Computed values

At the DFT (r2SCAN) level, Cs1 Se1 Te1 Y1 [R3m] (remark: without LO-TO splitting) shows a highest Γ-point phonon frequency of 193 cm-1.
At the MACE-MPA-0 (machine-learned potential) level, Pd1 Pt6 Ti1 [P4/mmm] (+2% biaxial strain in the (001) plane, other dimensions held) (remark: without LO-TO splitting) shows a highest Γ-point phonon frequency of 167 cm-1.
At the MGGAC level, TlPbGaBr6 [P3] (remark: doubtful) shows a reciprocal of the direction-averaged inverse hole effective mass of 2.059 m₀.
At the DFT (LDA) level, Ag1 P1 Pd1 [F-43m] shows a ΔHf of -0.1 eV per atom.
At the DFT (r2SCAN) level, Al1 In3 N3 Sb1 [P3m1] (remark: without LO-TO splitting) shows a highest Γ-point phonon frequency of 713 cm-1.
At the hybrid DFT (HSE06) level, Ag2 Ge1 Mg1 Se4 [I-4] shows a calculated Eg (direct) of 1.583 eV.
According to rVV10, ordered BeSe0.75S0.25 [I4mm] has a me* of 0.43 m₀.
At the hybrid DFT (HSE06) level, In1 Sc1 Y1 Zn1 [F-43m] (remark: doubtful: it includes the strain energy of another functional's geometry) shows a ΔHf of -0.5 eV per atom.
According to LDA (VWN), F8 Sr1 Y2 [C2/m] (-1.5% uniaxial strain along [001], other dimensions held) has a calculated bandgap of 6.9 eV.
According to MACE-MPA-0 (machine-learned potential), In2 Pd1 Pt1 [Fm-3m] has a cell volume per atom of 18 Å3/atom.
According to r²SCAN+D3(BJ)-ATM+SOC, MgScAg4 [F-43m] has a cell volume per atom of 19 Å3/atom.
According to HISS, chalcostibite CuSbS2 has a calculated bandgap of 1.9 eV. Measurements on it find a band gap of 1.5 eV (direct, p-type).